Calculated properties

Within GGA-PBE, the (110) surface of FeCoPt$_{2}$ (Pmmm, #47) (film thickness 6.6 Å) is found to have a WF of 5.13 eV. Within GGA-PBEsol, the (001) surface of HfTiSi$_{4}$ (C2/m, #12) (film thickness 19.2 Å) is found to have a WF of 4.73 eV. Within DFT-LDA, the (001) surface of AlCu (C2/m, #12) (film thickness 13.0 Å) is found to have a WF of 4.71 eV. Within rev-vdW-DF2, a sheet of HfSnSe2Te2 (Pm) (1 layer) (remark: doubtful) is found to have a WF of 5.56 eV. The (11-20) surface of Si2CGe (R3m) (6.8 Å film) was studied in r²SCAN, where its WF equals 4.70 eV. Yttrium substituting for zirconium (site 1 of 2) in a sheet of HfZr$_{2}$TaS$_{8}$ (substituted fraction x = 1/4) was studied in GGA-PBE, where its WF equals 5.39 eV. The (110) surface of LaTh$_{3}$Zn$_{2}$ (Fmm2, #42) (film thickness 4.8 Å) was studied in GGA-PBEsol, where its WF equals 3.26 eV. Within GGA-PBEsol, the (10-10) surface of LiC$_{6}$ (P6/mmm, #191) (film thickness 14.9 Å) is found to have a WF of 5.49 eV.